DFT results

CuPt-ordered InP$_{0.5}$As$_{0.5}$ by PBEsol -> E$_{f}$ -0.19 eV atom⁻¹
monoclinic Mo₃ReS₄Se₄ (Pm), (001) in-plane biaxial strain of +2.4% by PBE -> density of electronic states g(E) within roughly 0.4 eV on either side of the Fermi level 0.288 states/eV per atom